DFT results

rs-CaO (16-f.u. supercell, 8 Ca replaced with Zn), single quasirandom configuration, fully relaxed at zero pressure by HSE06 on r²SCAN+rVV10 geometries (remark: not checked against measurements) => energy relative to 0.5 rock-salt CaO + 0.5 wurtzite ZnO 233.2 meV per formula unit